1. Sr2AlGeP in P21/m, (010) surface, 4.2 Å film: hybrid DFT (HSE06) calculated minimum direct band gap 0.788 eV
2. SrHfPt(100) in P4/nmm, 9.3 Å film: hybrid DFT (HSE06) calculated bandgap energy 0.00 eV